First-principles data

With DFT-PBEsol, we obtain for a (110) film of Ta8Zn (about 14 Å thick, with Nb for the outermost Ta) a work function of 4.71 eV.
With v2-sregTM, we obtain for the (10$\bar{1}$0) face of Sn$_{3}$PtIr$_{2}$La$_{3}$ [P$\bar{6}$2m] (thickness t = 19.4 Å) a work function of 2.81 eV.
Calculations on the (110) face of Nb$_{3}$Ta$_{5}$ [P4/mmm] (thickness t = 7.0 Å) with DFT-PBEsol yield a work function of 4.80 eV.
Calculations on the (010) surface of Ca2Pd2Ge [C2/c] (11.2 Å film) with DFT-r2SCAN yield a work function of 3.36 eV.
With r2SCAN+rVV10, we obtain for the (10-10) surface of TiCu3Al2 [P63/mmc] (10.6 Å film) a work function of 4.47 eV.
With DFT-PBEsol, we obtain for the (11$\bar{2}$0) face of GaZr$_{2}$ [P6$_{3}$/mmc] (thickness t = 9.6 Å) a work function of 4.04 eV.
With WC, we obtain for the (010) face of Ni$_{3}$W$_{4}$ [Cm] (thickness t = 4.0 Å) (remark: doubtful: the cell's symmetry or starting geometry may have kept it from a lower structure) a work function of 3.98 eV.
Calculations on the (110) face of Pd$_{3}$NbMg$_{2}$ [P4/mmm] (thickness t = 10.3 Å) with DFT-PBEsol yield a work function of 4.17 eV.
Calculations on the (001) face of Zr$_{5}$S$_{2}$ [C2/c] (thickness t = 12.7 Å) with DFT-PBEsol yield a work function of 3.53 eV.
Calculations on a slab cut parallel to the (110) plane of In$_{2}$Y$_{3}$La (~9 Å thick ({10-10} of the parent hexagonal lattice)) with DFT-r2SCAN yield a work function of 3.44 eV.
With DFT-HSE06, we obtain for the (11$\bar{2}$0) face of AlAuHf [P$\bar{6}$m2] (thickness t = 6.6 Å) a work function of 4.49 eV.
Calculations on a slab cut parallel to the (100) plane of TaBa$_{2}$As$_{3}$ (thickness: approx. 13 Å, indexing: ordered cell, substitution: P for outermost As) with DFT-PBEsol yield a work function of 2.12 eV.
Calculations on the (0001) surface of NbGe2 [P6422] (13.5 Å film) with DFT-HSE06 yield a work function of 4.32 eV.
With DFT-r2SCAN, we obtain for the (11-20) surface of Ta4SnC2P [P-6m2] (4.9 Å film) a work function of 3.87 eV.
With DFT-PBEsol, we obtain for a slab cut parallel to the (001) plane of AgPt$_{5}$Mg$_{6}$ (~14 Å thick ({101} of the parent tetragonal lattice)) a work function of 4.28 eV.
With MGGAC, we obtain for the (0001) face of In$_{2}$Te [P$\bar{3}$m1] (thickness t = 22.1 Å) a work function of 3.95 eV.
Calculations on the (010) face of Ti$_{3}$Se [Cmcm] (thickness t = 9.4 Å) with DFT-PBEsol yield a work function of 3.99 eV.
With AM05, we obtain for the (001) face of CuTa [P4/nmm] (thickness t = 15.1 Å) a work function of 4.53 eV.
With DFT-HSE06, we obtain for a slab cut parallel to the (100) plane of Ag$_{3}$Au$_{4}$Pd (approximately 10 Å in thickness, {110}-oriented in the parent tetragonal frame, copper in place of the outermost silver) a work function of 4.82 eV.
With BEEF-vdW, we obtain for the (110) face of Zn$_{4}$IrSc$_{5}$ [P4/mmm] (thickness t = 9.3 Å) a work function of 3.90 eV.
With r2SCAN+SOC, we obtain for the (110) face of La$_{2}$MgCa [P4mm] (thickness t = 7.8 Å) a work function of 2.85 eV.
Calculations on the (100) surface of Ti4Co [I4/m] (3.5 Å film) with DFT-PBEsol yield a work function of 3.77 eV.
Calculations on the (110) face of ZnAu$_{4}$Mg$_{3}$ [P4/mmm] (thickness t = 9.2 Å) with vdW-DF2 yield a work function of 4.50 eV.
With DFT-PBEsol, we obtain for the (001) face of CoMo$_{5}$Ta$_{6}$ [Immm] (thickness t = 13.5 Å) a work function of 4.76 eV.